tetragonal ScVRh4Ga2 [P4/mmm] / DFT (r2SCAN) / ε″ (interband, 3 eV) 17 / ε″ (interband, 5 eV) 11
triclinic HgGaCl4 [P-1] / r2SCAN+rVV10 / m_e* at 11° from c 1.9 m_e / electron effective mass m_e* at 10° to [1−10] 2.8 m_e / electron effective mass m_e* at 23° to [11−1] 4.5 m_e
monoclinic BiTiBO5 [C2/c] / DFT (r2SCAN) / calculated minimum vertical band gap in the presence of SOC 2.35 eV
rhombohedral Na4Ce3MnSe8 [R-3m] / r2SCAN+rVV10 / average Bader volume per Na atom 9.6 Å3 / average Bader volume per Ce atom 20.2 Å3 / average Bader volume per Mn atom 13.7 Å3 / average Bader volume per Se atom 37.5 Å3